formula, space group, method, result, measured
ZnCdGe₂Sb₄, I4̄, r2SCAN+rVV10, theoretical density 5.69 g/cm³; E_hull (compound itself excluded from the hull) 42 meV atom⁻¹; crystal binding energy relative to isolated atoms 2.79 eV/atom, -
Ru₂CaB₂, I4/mmm, r²SCAN, theoretical density 5.65 g/cm³; E_hull (compound itself excluded from the hull) -20 meV atom⁻¹; crystal binding energy relative to isolated atoms 5.82 eV/atom; Fermi-level density of states 0.36 per eV per atom, -
SrSc4Pd5, P4/mmm, r²SCAN, theoretical density 6.91 g/cm³; E_hull (compound itself excluded from the hull) 10 meV atom⁻¹; crystal binding energy relative to isolated atoms 4.68 eV/atom; Fermi-level density of states 0.54 per eV per atom, -
FeMgGe₂O₆, C2/c, r2SCAN+U, theoretical density 4.79 g/cm³; E_hull (compound itself excluded from the hull) 9 meV atom⁻¹, -
PtGe₆₄, R3̄m, r²SCAN, theoretical density 5.43 g/cm³; E_hull (compound itself excluded from the hull) 40 meV atom⁻¹; crystal binding energy relative to isolated atoms 3.88 eV/atom; Fermi-level density of states 0.01 per eV per atom, -
Zn₂AgBO₄, I4̄2m, r²SCAN, theoretical density 6.25 g/cm³; E_hull (compound itself excluded from the hull) 45 meV atom⁻¹; crystal binding energy relative to isolated atoms 4.52 eV/atom, -
IrCuAl2, P4/mmm, r2SCAN+rVV10, theoretical density 9.83 g/cm³; E_hull (compound itself excluded from the hull) 88 meV atom⁻¹; crystal binding energy relative to isolated atoms 5.42 eV/atom; Fermi-level density of states 0.25 per eV per atom, -
gallium antimonide (GaSb), I4/mmm, r2SCAN+rVV10, theoretical density 6.82 g/cm³; E_hull (compound itself excluded from the hull) 274 meV atom⁻¹; crystal binding energy relative to isolated atoms 2.85 eV/atom; Fermi-level density of states 0.48 per eV per atom, "GaSb (F-43m): cohesive energy = 138.6 kcal/mol; GaSb (zincblende, F-43m): density = 5.62 g/cm³"
Mg15TaSi16O48, Cm, r²SCAN, theoretical density 4.43 g/cm³; crystal binding energy relative to isolated atoms 5.79 eV/atom, -
lithium nickel borate (LiNiBO₃), C2/c, r2SCAN+U, theoretical density 3.69 g/cm³; E_hull (compound itself excluded from the hull) 57 meV atom⁻¹, -
weberite-type calcium pyroantimonate, -, r2SCAN+rVV10, theoretical density 5.21 g/cm³; E_hull (compound itself excluded from the hull) -88 meV atom⁻¹; crystal binding energy relative to isolated atoms 5.15 eV/atom, -
HfIn₂S₃, P2₁/m, r2SCAN+rVV10, theoretical density 5.76 g/cm³; E_hull (compound itself excluded from the hull) 30 meV atom⁻¹; crystal binding energy relative to isolated atoms 4.64 eV/atom, -